DFT results

formula, system, functional, remark, result
cubic GaAs, "Si_{As}–V_{Ga} center, charge -1, spin 1/2, about Cs symmetry, nucleus: As with 3 Ga at 2.46 Å, with the most spin", r2SCAN on HSE06 geometries, this charge is never the stable one; the isotropic part lacks core polarization; in a test radical the isotropic part was over 25% off the all-electron value, isotropic ⁷⁵As hyperfine coupling a 290 MHz; axial ⁷⁵As hyperfine coupling b (A∥ = a + 2b) 182 MHz
the reaction RuH2(PF3)4* → RuH(PF3)4* + H* on Ru(0001) precovered with 7.5 O per nm², 1.59 nm² cell, rev-vdW-DF2, this method missed its lab check on clean surfaces' barriers, energy of the transition state relative to the gas-phase reactant -0.53 eV